Calculated properties

With PBEsol on HSE06 geometries, we obtain for the Si–Mg complex (Si_Al–Mg_Al) in α-aluminum oxide [#167] (charge +1, spin 1/2, about C1 symmetry) a net spin on all the Al atoms of -0.01 electrons, a net spin on all the Mg atoms of 0.00 electrons, a net spin on all the O atoms of 1.00 electrons and a net spin on all the Si atoms of 0.00 electrons.